Simulation summary

crystal; symmetry; system; method; remark; result
Fe1 N3 Sr3; P63/m, hexagonal; -; r²SCAN with spin–orbit coupling; -; "μ_orb of N (spins ∥ c) 0.003 μB; orbital magnetic moment of iron with spins along the a axis 0.025 μB; orbital magnetic moment of nitrogen with spins along the a axis 0.001 μB"
BaAgP3O9; P212121; La on Ba's site, in the growth that favours it most; r²SCAN with HSE06 band edges; further charges may be stable; energy of defect formation with the Fermi level at the gap centre 1.88 eV
Na4UZr3Te8; R-3m; -; r²SCAN+rVV10; -; "EFG tensor eigenvalue V_zz for Zr -2.66 ×10²¹ V/m²; EFG asymmetry (Zr) 0.96; abs(C_Q) for Zr 11.3 MHz; highest Zr NQR frequency 3.01 MHz"
Co2 Ti1 Zn1; Fm-3m, cubic; -; r²SCAN with spin–orbit coupling; -; "magneto-crystalline anisotropy energy density K_MCA -0.82 MJ/m³; MCA energy -0.12 meV per magnetic atom"